First-principles data

Formula, Space group, Functional, Lowest optical-branch frequency at the BZ center (negative for an imaginary mode) [cm^-1]
Mn2Ge, P6_3/mmc, PBEsol, -54.78